First-principles data

When orthorhombic KPbF2Br (Cmcm, no. 63) is calculated with PBEsol, the lowest optical phonon at the zone centre (negative if imaginary) is 46.52 cm⁻¹.
When orthorhombic Fe13InGa2 (Amm2, no. 38) is calculated with PBEsol, the volume is 12 Å³/atom.